Simulation summary

When the reaction RuCp2* → Ru(Cp)* + (Cp)* on Ru(0001) precovered with 3.8 NH per nm² (supercell area of 1.59 nm²) is calculated with rev-vdW-DF2 (remark: the saddle is mainly another motion than the bond's breaking), the Ru-C bond length in the transition state (breaking bond) is 2.19 angstrom, the TS imaginary mode frequency with a frozen slab (absolute value) is 52 1/cm, the Bader charge on the adsorbate in the transition state (net) is -0.26 e and the zero-point energy correction to the forward activation energy is -0.19 eV.